[r2SCAN+rVV10] metal-ferroelectric-metal stack of (111)-oriented Pca2_1 Hf₀.₅Zr₀.₅O₂ and Ir(111) electrodes at zero bias, 6 cation planes thick, ordered alloy, fcc Ir strained to fit the film, abrupt single-domain model, polarization counted from cubic fluorite, with 1 O added for each outermost cation at its top interface, polarized away from the top interface, planes counted from the interface that the polarization points away from (remark: not checked against measurements): average Bader charge of the cations in cation plane 1 = 2.66 e, average Bader charge of the cations in cation plane 2 = 2.67 e, average Bader charge of the cations in cation plane 3 = 2.67 e, average Bader charge of the cations in cation plane 4 = 2.67 e, average Bader charge of the cations in cation plane 5 = 2.67 e, average Bader charge of the cations in cation plane 6 = 2.57 e
[r2SCAN+rVV10] MFM capacitor at V = 0 (film: Pca21 ZrO₂ (001), both electrodes: Ru (0001)), 8 cation planes thick, hcp Ru strained to fit the film, abrupt single-domain model, polarization counted from cubic fluorite, polarized from bottom to top, with one O moved from the film's outermost layer into the electrode at the bottom interface, one per 80 Å², neutral cell, planes counted from the interface that the polarization points away from (remark: not checked against measurements; the electrode is strained by up to 5.5%): average Bader charge of the cations in cation plane 1 = 2.54 e, average Bader charge of the cations in cation plane 2 = 2.68 e, average Bader charge of the cations in cation plane 3 = 2.68 e, average Bader charge of the cations in cation plane 4 = 2.68 e, average Bader charge of the cations in cation plane 5 = 2.68 e, average Bader charge of the cations in cation plane 6 = 2.68 e
[r2SCAN+rVV10] wurtzite-phase AlN(0001) layer between two aluminum (111) contacts held at the same potential, 8 cation planes thick, fcc Al strained to fit the film, abrupt single-domain model, polarized from bottom to top, with one N vacancy in the outermost layer at the bottom interface, one per 58 Å², neutral cell, planes counted from the interface that the polarization points away from (remark: not checked against measurements; an electrode reconstructed): average Bader charge of the cations in cation plane 1 = 2.17 e, average Bader charge of the cations in cation plane 2 = 2.40 e, average Bader charge of the cations in cation plane 3 = 2.40 e, average Bader charge of the cations in cation plane 4 = 2.40 e, average Bader charge of the cations in cation plane 5 = 2.40 e, average Bader charge of the cations in cation plane 6 = 2.40 e
[r2SCAN+rVV10] wurtzite-phase Al₀.₈₆B₀.₁₄N(0001) layer between two platinum (111) contacts held at the same potential, thickness 8 cation layers, zigzag-chain ordering of the minority cation, fcc-Pt strained to the film's in-plane lattice, single domain, abrupt interfaces, P pointing from the first layer to the last (remark: not checked against measurements; an electrode reconstructed): average Bader charge of the cations in cation plane 1 = 2.37 e, average Bader charge of the cations in cation plane 2 = 2.36 e, average Bader charge of the cations in cation plane 3 = 2.36 e, average Bader charge of the cations in cation plane 4 = 2.36 e, average Bader charge of the cations in cation plane 5 = 2.36 e, average Bader charge of the cations in cation plane 6 = 2.36 e
[r2SCAN+rVV10] a shorted capacitor of wurtzite Al0.67Sc0.33N (0001) between Ti-ended TiN(111) electrodes, 8 cation planes thick, ordered alloy with zigzag chains of the rarer cation, rock-salt TiN strained to fit the film, abrupt single-domain model, polarized from bottom to top, with one N moved from the film's outermost layer into the electrode at the bottom interface, one per 55 Å², neutral cell, planes counted from the interface that the polarization points away from (remark: not checked against measurements; the electrode is strained by up to 5.6%): average Bader charge of the cations in cation plane 1 = 1.80 e, average Bader charge of the cations in cation plane 2 = 2.22 e, average Bader charge of the cations in cation plane 3 = 2.23 e, average Bader charge of the cations in cation plane 4 = 2.23 e, average Bader charge of the cations in cation plane 5 = 2.23 e, average Bader charge of the cations in cation plane 6 = 2.23 e
[r2SCAN+rVV10] a shorted capacitor of wurtzite ZnO (0001) between Ni(111) electrodes, 8 cation planes thick, fcc Ni strained to fit the film, abrupt single-domain model, planes counted from the interface that the polarization points away from (remark: not checked against measurements): average Bader charge of the cations in cation plane 1 = 1.25 e, average Bader charge of the cations in cation plane 2 = 1.26 e, average Bader charge of the cations in cation plane 3 = 1.27 e, average Bader charge of the cations in cation plane 4 = 1.27 e, average Bader charge of the cations in cation plane 5 = 1.27 e, average Bader charge of the cations in cation plane 6 = 1.27 e